Simulation summary

HfMnGa (space group I4mm) by PET-OMat-S (machine-learned potential) -> enthalpy of formation -0.23 eV/atom
Ti2PtNiSi2 (space group Pmn2_1) by WC (remark: doubtful: it includes the strain energy of another functional's geometry) -> enthalpy of formation -0.98 eV/atom
TiIrRhCd (space group F-43m) by PET-OMat-S (machine-learned potential) -> enthalpy of formation -0.45 eV/atom
MgHfF6 (space group Fm-3m) by PBEsol -> enthalpy of formation -3.76 eV/atom